AlMe3 on Cl-terminated Ge(100)-(2×1) with one Cl per dimer atom, associative (non-dissociative) adsorption at 0.78 nm⁻²
functional: r2SCAN+rVV10
remark: at best metastable, as a reacted form is lower in r2SCAN+rVV10
shortest Al(adsorbate)-Cl(surface) bond length: 2.81 Å
largest change in aluminum-carbon bond length on adsorption: 0.011 Å